{"formula": "Ta4AlC3 MAX phase", "case": "substitutional Mg impurity at the Ta site (MgTa) (6-fold site), 4.17% Mg", "xc": "DFT-PBEsol", "electronic DOS in a window of about ±0.4 eV centered on the Fermi energy [states/eV per atom]": 0.245}
{"formula": "β-Ti3Au", "sg": "Pm-3n", "case": "Mo substituting for Au, 1 in 8", "xc": "DFT-HSE06", "electronic DOS in a window of about ±0.4 eV centered on the Fermi energy [states/eV per atom]": 0.789}
{"formula": "CaCu2Al", "sg": "No. 166", "xc": "HISS", "electronic DOS in a window of about ±0.4 eV centered on the Fermi energy [states/eV per atom]": 0.329}
{"formula": "Cd2Ge", "sg": "No. 225", "xc": "SCAN", "electronic DOS in a window of about ±0.4 eV centered on the Fermi energy [states/eV per atom]": 0.244}
{"formula": "BaPt2CuGa4", "sg": "No. 166", "case": "neutral missing Ba atom (VBa), 32-atom cell", "xc": "vdW-DF2", "electronic DOS in a window of about ±0.4 eV centered on the Fermi energy [states/eV per atom]": 0.376}
{"formula": "Ca6LaTe8", "sg": "I4/mmm", "case": "neutral Te vacancy (6-fold site), 30-atom cell", "xc": "DFT-HSE06", "electronic DOS in a window of about ±0.4 eV centered on the Fermi energy [states/eV per atom]": 0.002}
{"formula": "Nb2CSe2", "sg": "No. 164", "case": "neutral Nb interstitial (Nb_i), 35-atom cell", "xc": "rVV10", "electronic DOS in a window of about ±0.4 eV centered on the Fermi energy [states/eV per atom]": 0.458}
{"formula": "MgIrAgIn", "sg": "No. 216", "xc": "OFR2", "electronic DOS in a window of about ±0.4 eV centered on the Fermi energy [states/eV per atom]": 0.385}
{"formula": "LiZrCu3Au", "sg": "R3m", "xc": "DFT (LDA)", "electronic DOS in a window of about ±0.4 eV centered on the Fermi energy [states/eV per atom]": 0.556}
{"formula": "Zr3Ta2AlC2", "sg": "No. 156", "case": "neutral missing Ta atom (VTa) (site 1 of 2), 32-atom cell", "xc": "DFT-r2SCAN", "electronic DOS in a window of about ±0.4 eV centered on the Fermi energy [states/eV per atom]": 0.541}
{"formula": "stannous sulfide", "sg": "No. 38", "xc": "DFT (LDA)", "electronic DOS in a window of about ±0.4 eV centered on the Fermi energy [states/eV per atom]": 0.069}
{"formula": "Au5Cu4Al", "sg": "No. 123", "case": "neutral missing Cu atom (VCu) (next to 8 Au and 6 Cu), 40-atom cell", "xc": "DFT-r2SCAN", "electronic DOS in a window of about ±0.4 eV centered on the Fermi energy [states/eV per atom]": 0.277}
{"formula": "ZrFe3B2", "sg": "No. 191", "case": "substitutional Cu impurity at the Fe site (CuFe), 1 in 18", "xc": "SOGGA", "electronic DOS in a window of about ±0.4 eV centered on the Fermi energy [states/eV per atom]": 0.816, "degree of spin polarisation around EF [%]": -37.78, "total magnetic moment per cell [μB]": 13.2, "largest on-site spin moment [μB]": 1.127}
{"formula": "NbMoN2", "sg": "No. 194", "xc": "DFT-r2SCAN", "electronic DOS in a window of about ±0.4 eV centered on the Fermi energy [states/eV per atom]": 0.275}
{"formula": "Pd3RhNi4As2P2", "sg": "I4mm", "xc": "DFT-r2SCAN", "electronic DOS in a window of about ±0.4 eV centered on the Fermi energy [states/eV per atom]": 0.557, "VRH shear modulus G [GPa]": 21.38, "E_Hill [GPa]": 61.65, "maximum zone-centre phonon frequency ω_max of the modelled cell [1/cm]": 408.7, "formation energy referenced to the P4mm phases of Rh2Ni2AsP and Pd2Ni2AsP [meV/atom]": 9.577, "Hill-averaged Poisson ratio": 0.442}
{"formula": "Mg2ZrPt3", "sg": "No. 123", "case": "neutral missing Pt atom (VPt) (next to 4 Mg, 4 Pt and 4 Zr), 24-atom cell", "xc": "DFT-r2SCAN", "electronic DOS in a window of about ±0.4 eV centered on the Fermi energy [states/eV per atom]": 0.503}
{"formula": "rock-salt indium monoarsenide", "case": "substitutional Ir impurity at the In site (IrIn), 1 in 16", "xc": "DFT-HSE06", "electronic DOS in a window of about ±0.4 eV centered on the Fermi energy [states/eV per atom]": 0.435}
{"formula": "Ru2Cl5I", "sg": "No. 38", "xc": "r2SCAN+SOC", "electronic DOS in a window of about ±0.4 eV centered on the Fermi energy [states/eV per atom]": 0.658}
{"formula": "ZrMnGa5", "sg": "No. 123", "case": "substitutional Pb impurity at the Ga site (PbGa) (12-fold site), 1 in 20", "xc": "DFT-HSE06", "electronic DOS in a window of about ±0.4 eV centered on the Fermi energy [states/eV per atom]": 0.347, "degree of spin polarisation around EF [%]": -7.53, "largest on-site spin moment [μB]": 3.189}
{"formula": "TiVSi4", "sg": "C2/m", "xc": "HSE12", "electronic DOS in a window of about ±0.4 eV centered on the Fermi energy [states/eV per atom]": 0.266}
{"formula": "Sc2WRh9", "sg": "P4/mmm", "case": "Nb substituting for W, 1 in 4", "xc": "DFT-HSE06", "electronic DOS in a window of about ±0.4 eV centered on the Fermi energy [states/eV per atom]": 0.572}
{"formula": "La3Sb2S", "sg": "No. 164", "case": "neutral Sb interstitial (Sb_i), 24-atom cell", "xc": "DFT-PBEsol", "remark": "doubtful: the average over energy may be far from the value at the Fermi level itself, and can even change the other way", "electronic DOS in a window of about ±0.4 eV centered on the Fermi energy [states/eV per atom]": 0.381}
{"formula": "PdSbF6", "sg": "Fm-3m", "case": "neutral Pd interstitial, 32-atom cell", "xc": "DFT-r2SCAN", "electronic DOS in a window of about ±0.4 eV centered on the Fermi energy [states/eV per atom]": 0.840}
{"formula": "gray antimony (Sb)", "xc": "rev-vdW-DF2", "remark": "doubtful", "electronic DOS in a window of about ±0.4 eV centered on the Fermi energy [states/eV per atom]": 0.143}